DFT results

CuCl2(001), top Cu atom (originally bonded to 4 Cl) carrying 2 SCH3 (the surface has 2 Cl fewer), surface area of 1.67 nm² per cell | r²SCAN+rVV10 (remark: a lower magnetic state may exist) | Bader charge of the Cu atom: 0.91 e | total Bader charge on the ligands: -0.39 e | Cu atom outward displacement: 0.07 Å | shortest copper–surface bond length: 2.30 Å | remaining back-bond count of the Cu atom to the surface: 3